{"formula": "monoclinic HfO2", "sg": "P21/c, monoclinic", "case": "selenium-on-oxygen substitution, on the O site with 3 Hf neighbours at a mean 2.08 Å, net spin 0 μB at charge 0 and 1 μB at charge -1", "xc": "HSE06", "remark": "the host also self-traps holes; such energies were too low in their lab check", "vertical PL energy, valence band hole captured by the defect at q = -1 [eV]": 4.63}